Computed values

We ran HSE06 on a Si DB backed by three C atoms near the 4H-SiC(0001)/Al₂O₃ interface (0.9 Å into the 4H-SiC from interface 1, the Si face, (0001), of 4H-SiC against Al2O3, total charge +1, reaction: Si-H + H on an anion → bare Si + H2) (remark: one path at one site in one model; the H2 is bound to the site; a doubtful saddle; no saddle lies above both ends; this method missed its lab check) and found that its energy of the transition state relative to the neutral dangling bond alone, H2 in the gas and a hole at the valence edge of 4H-SiC is -1.48 eV. When the Σ3 (112)[1-10] symmetric tilt grain boundary in bcc Fe is calculated with RPBE (remark: not checked against measurements), the work of separation is 4.27 J/m². We ran r2SCAN+rVV10 on the etch step (*Si)2(*SiH)Si(OH) + HF(g) → (*Si)2SiF(OH) + *SiH2 (HF breaking the Si-Si dimer bond) on Si(100)-(2×1), with one OH and one H on each dimer, and every OH on the same side of the row (1.18 nm² cell) and found that its Si-F distance at the transition state (a bond that the reaction forms) is 2.12 Å, its Si-H distance at the transition state (a bond that the reaction forms) is 1.76 Å, its F-H distance at the transition state (a bond that the reaction breaks) is 1.25 Å, its Si-Si distance at the transition state (a bond that the reaction breaks) is 2.90 Å and its lower bound on the transition state's imaginary frequency is 1000 cm-1. When an α-quartz SiO₂(0001) slab with 2.8 HCl adsorbed per nm² of its initially bare, Si–O–Si-bridged face (simulation cell with a 1.44 nm² cross-section parallel to the surface) is calculated with r2SCAN+rVV10 (remark: a rebuilt layer, which a real surface needn't reach), the highest occupied level of the slab's upper half (relative to vacuum) is -8.32 eV and the lowest unoccupied level of the slab's upper half (relative to vacuum) is -2.17 eV. When gaseous GeMe2I (name: iododimethylgermanium) is calculated with ωB97X-D3(BJ), the zero-point energy is 2.013 eV. When the gas-phase electron-impact dissociative ionization e + TaBr₅ → TaBr₄⁺ + Br + 2e is calculated with ωB97M-V//ωB97X-D3(BJ) (remark: not checked against measurements), the thermochemical threshold energy at 0 K is 9.68 eV. We ran DD-RSH-CAM on a Sn dopant on a Dy site in cubic Dy₂O₃ (space group #206) (substitutional site 8a, coordination number 6 with O ligands, mean bond length at the site 2.28 Å) (remark: the host's gap may be too wide; this method missed its lab check; 4f levels left out) and found that its transition level above valence band (+1/-1) is 5.29 eV and its transition level below conduction band (+1/-1) is 1.44 eV. We ran r2SCAN + defect scattering theory on a substitutional Au dopant in cubic Ir (space group #225) (remark: spin-orbit coupling would change it) and found that its residual resistivity in the dilute limit is 2.46 μΩ cm per at.%. When wurtzite AlN alloyed with In at 16.7% of cation sites, with In filling contiguous (0001) planes in turn (unstrained Al₄₀In₈N₄₈ supercell) is calculated with r²SCAN (remark: the same calculation in HSE06 missed its lab check), the calculated band gap (counting any defect levels) is 2.74 eV. We ran r2SCAN+rVV10 + harmonic transition-state theory on rescaled r2SCAN geometries and vibrations on interstitial H diffusion in hexagonal Re (space group #194) (∥ [001] (fastest axis), w/o tunneling) (remark: the same calculation in r2SCAN missed its lab check on activation energies) and found that its log10 of the diffusivity in m²/s (100 °C) is -13.9, its log10 of the diffusivity in m²/s (400 °C) is -10.5, its log10 of the diffusivity in m²/s (800 °C) is -9.0, its activation energy of diffusion (Arrhenius slope at 400 °C) is 0.56 eV and its log10 of the diffusion prefactor D0 in m²/s (400 °C) is -6.3. When the reaction SiI3OH* → SiI3* + OH* on Si-terminated tetragonal WSi2(112) is calculated with harmonic transition-state theory on rev-vdW-DF2 (remark: this method missed its lab check on barriers; a lower path, on which other bonds change too, may exist; only an estimate, as no saddle converged; further bonds break past the saddle), the log10 of the forward rate constant in s⁻¹ (200 °C) is 9.1, the log10 of the forward rate constant in s⁻¹ (300 °C) is 9.7, the log10 of the forward rate constant in s⁻¹ (400 °C) is 10.1, the log10 of the backward rate constant in s⁻¹ (300 °C, per site at unit coverages) is -2.5 and the log10 of the reaction probability per collision from the gas (300 °C) is -1.7. When the gas-phase reaction ZrCp2Me2 + HF → ZrCpMe2F + CpH is calculated with r2SCAN-D4//PBE0-D3(BJ) (remark: not checked against measurements), the reaction enthalpy at 298 K is -21.2 kJ/mol. We ran r²SCAN on H trapped at a vacancy of Ni in NiAl (space group Pm-3m) (H next to 1 Ni) (remark: not checked against measurements) and found that its binding energy of interstitial H to the vacancy (positive if they attract, without zero-point energy) is 0.38 eV and its binding energy of interstitial H to the vacancy (positive if they attract, with zero-point energy) is 0.38 eV. When the gas-phase reaction S(NEt2)2 → S(NHEt)(NEt2) + C2H4 is calculated with ωB97M-V//PBE0-D3(BJ) (remark: not checked against measurements), the reaction enthalpy at 298 K is 78.8 kJ/mol, the Gibbs energy of reaction at 298 K and 1 bar is 29 kJ/mol, the Gibbs energy of reaction at 500 K and 1 bar is -6 kJ/mol and the Gibbs energy of reaction at 700 K and 1 bar is -41 kJ/mol. We ran r2SCAN+rVV10 on the reaction MoCl5 → MoCl4* + Cl* (dissociative adsorption) on bare Cu(110) (1.08 nm² cell) (remark: this method missed its lab check on barriers) and found that its activation barrier (from the adsorbed state) is 0.30 eV, its transition-state energy (relative to the separated reactants) is -4.92 eV and its reverse barrier is 0.81 eV. When a C dopant on an O site in tetragonal SnO is calculated with r2SCAN+rVV10, the Bader charge of the C atom (defect charge -1) is -1.58 e and the Bader charge of the C atom (defect charge -2) is -1.66 e. We ran RPBE//rev-vdW-DF2 on the reaction of adsorbed NH with adsorbed O to form adsorbed OH and adsorbed N on rhodium (111) and found that its activation barrier from the separately adsorbed reactants is 1.57 eV. We ran r²SCAN on an isolated 0.51 nm thick (111) slab of cubic CoSi₂ (space group #225) (5 atomic layers, symmetric Si termination, as-cut d12 = 1.53 Å to the subsurface Si layer) and found that its density of states at the Fermi level is 0.528 states/(eV atom). When a Fe dopant on a Ga site in GaN (energetically preferred configuration in each charge state) is calculated with DD-r2SCAN (remark: not checked against measurements), the lowest principal value of the elastic dipole (positive if it expands the crystal) (charge -1, Fermi level at the valence band top) is 2.7 eV, the middle principal value of the elastic dipole (positive if it expands the crystal) (charge -1, Fermi level at the valence band top) is 3.9 eV and the highest principal value of the elastic dipole (positive if it expands the crystal) (charge -1, Fermi level at the valence band top) is 5.8 eV. When a two-atom system of uncharged Be and Cl in free space (spin-polarized (unrestricted), lowest state found) is calculated with scalar-relativistic MP2 (remark: unlike r2SCAN's), the net number of unpaired spins (0.07 Å apart) is 1. When the O-loss channel forming IrOF₂⁻ in DEA to gaseous IrO₂F₂ is calculated with ωB97M-V//ωB97X-D3(BJ) (remark: not checked against measurements), the thermochemical threshold energy at 0 K is -0.08 eV. We ran HSE06-D3(BJ)//r2SCAN+rVV10 on the ligand transfer F* + AlCl(CH3)2 → Cl* + AlF(CH3)2, which hands Cl to a top Zn atom (originally bonded to 4 F and 1 O; already with 1 Cl in place of as many F) on fluorinated wurtzite ZnO(10-10), with 11.9 F per nm² (1.34 nm² cell) (remark: r2SCAN+rVV10 missed its lab check on barriers; a higher saddle may lie on the way; a lower path may exist; the surface is metastable, as it has a lower form) and found that its activation barrier (from the adsorbed state) is 0.17 eV, its transition-state energy (relative to the separated reactants) is -1.78 eV, its reverse barrier (from the adsorbed products) is 0.53 eV and its overall barrier (largest rise from any state to a later one, desorption included) is 1.61 eV. We ran r²SCAN on cubic Pt₃Al (space group #221) (structure optimized with r2SCAN) (remark: the lattice has imaginary phonons at 295 K in one or more functionals) and found that its ballistic conductance per area (across the (001) plane) is 0.773 ×10¹⁵ S/m², its ballistic conductance per area (across the (110) plane) is 0.744 ×10¹⁵ S/m² and its ballistic conductance per area (across the (111) plane) is 0.763 ×10¹⁵ S/m². We ran rev-vdW-DF2 on Se-site Cl in free-standing 1T-SnSe₂ single layer and found that its most stable charge with Fermi level in mid gap is 1 e. We ran scalar-relativistic r2SCAN on a two-atom system of uncharged Nb and Lu in free space (spin-polarized (unrestricted), lowest state found) and found that its net number of unpaired spins (2 Å apart) is 2 and its net number of unpaired spins (2.2 Å apart) is 2. When an interstitial Mg atom in cubic BN (in the q = +2 charge state) is calculated with PBEsol (partly with r2SCAN force constants) + T-matrix (remark: not checked against measurements; the defect's scattering is probably a little low; a weak resonance can come from the cell's size; from a small supercell, whose images affect the defect strongly), the resonant phonon-scattering frequency is 8.5 THz. When a 5-atom Ru cluster on monolayer 1T-PtSe2 (lowest heaped or upright form) is calculated with r2SCAN+rVV10, the shortest Ru-Ru distance within the cluster is 2.26 Å, the shortest distance to a surface Se atom is 2.31 Å, the net Bader charge on the cluster is 0.79 e, the net Hirshfeld spin moment on the cluster is 4.3 μB and the adhesion energy against the free cluster frozen in this shape (positive if bound) is 6.43 eV. When a F dopant on a C site in 3C-SiC (space group #216) (3C polytype, charge +2, spin 1/2, about C3v symmetry, nucleus: C with 4 Si at 1.87 to 1.89 Å, 4.53 Å from the atom with the most spin, mean of 6 alike) is calculated with PBEsol on HSE06 geometries (remark: probably depends on the cell's size), the isotropic ¹³C hyperfine coupling a is 15.7 MHz, the axial ¹³C hyperfine coupling b (A∥ = a + 2b) is 0.17 MHz and the net spin on the atom (in its Voronoi cell) is 0.004 electrons. When an In atom (neighbours O at 2.07, 2.10, 2.16 and 2.17 Å; H at 1.78 Å; nearest metal Zn at 3.14 Å; 1.78 Å from the defect) at an O vacancy holding one H (charge +1; as H on metal; the missing O was bonded to 2 In, 1 Ga and 1 Zn; nearest metals In at 2.0 Å, Zn at 2.2 Å, In at 2.8 Å, Ga at 3.3 Å and Ga at 3.5 Å) in a-InGaZnO₄ obtained at a quenching rate of 270 K ps⁻¹ is calculated with HSE06 ΔSCF on r2SCAN geometries (remark: not checked against measurements; a learned potential made the glass; includes a lasting rearrangement of the glass; without the cell's charged background, about 0.2 eV higher per unit of positive charge), the core-level In 3d binding-energy shift (relative to its element's mean in the defect-free film) is 0.01 eV. When wurtzite GaN with Zn on 16.7% of the cation sites and Si on 16.7% of the cation sites ((0001) film at 0% biaxial strain, one quasi-random Ga32Zn8Si8N48 cell) is calculated with LDA (remark: the same calculation in r2SCAN+rVV10 missed its lab check), the optical permittivity perpendicular to c is 5.61 and the optical permittivity along c is 5.81. When SiH₃F(ads) → SiH₂F(ads) + H(ads) on Ni-terminated δ-Ni₂Si(100) (axes b < a < c) is calculated with harmonic transition-state theory on optB88-vdW//rev-vdW-DF2 (remark: the same calculation in rev-vdW-DF2 missed its lab check on barriers; it probably has a faster way to split), the log10 of the forward rate constant in s⁻¹ (200 °C) is 11.2, the log10 of the forward rate constant in s⁻¹ (300 °C) is 11.6, the log10 of the forward rate constant in s⁻¹ (400 °C) is 11.8, the log10 of the backward rate constant in s⁻¹ (300 °C, per site at unit coverages) is 9.7 and the log10 of the reaction probability per collision from the gas (300 °C) is 0.0. When a two-atom system of uncharged As and Zr in free space (head-on approach along the lowest potential curve found, at the stated c.m. energy) is calculated with scalar-relativistic CCSD(T) (remark: not checked against measurements), the distance of closest approach (at 1 eV) is 1.844 Å, the distance of closest approach (at 3 eV) is 1.773 Å, the distance of closest approach (at 10 eV) is 1.619 Å, the distance of closest approach (at 30 eV) is 1.398 Å, the distance of closest approach (at 100 eV) is 1.113 Å and the distance of closest approach (at 300 eV) is 0.854 Å.